| compound | symmetry | case | method | remark | result |
|---|---|---|---|---|---|
| NiUAs2 | #129 | neutral As self-interstitial, 32-atom cell | DFT-LDA | - | DOS near EF (about ±0.4 eV) 1.591 states/eV per atom; spin polarization P close to the Fermi level -0.08 %; total spin moment per cell 0.208 μB; largest single-site spin moment (m_max) 1.552 μB |
| silver gallium ditelluride | #160 | neutral antisite Te on the Ga sublattice, 28-atom cell | MVS | doubtful: the average over energy may be far from the value at the Fermi level itself, and can even change the other way | DOS near EF (about ±0.4 eV) 0.197 states/eV per atom |
| Ga4AlN4P | Imm2 | - | DFT (PBEsol) | - | DOS near EF (about ±0.4 eV) 0.060 states/eV per atom |
| ScTi2Ru3 | P4/mmm | - | mBEEF | - | DOS near EF (about ±0.4 eV) 0.375 states/eV per atom |